Computed values

Crystal & Symmetry & Case & Method & Result \\
\hline
monoclinic Sr$_{7}$Os$_{4}$O$_{19}$ & C2/m & - & DFT (r2SCAN) & mean atomic volume 13.0 Å3/atom \\
orthorhombic Ca$_{3}$MgO$_{4}$ & Cmmm & Br interstitial ($\mathrm{Br_{i}}$) & the study of a defect (r2SCAN, against HSE06's band edges) & E$_{f}$(defect) at E$_{F}$ = (E$_{V}$ + E$_{C}$)/2 for the most favorable chemical potentials 5.66 eV; interstitial formation energy at mid-gap (elemental reference) 4.58 eV \\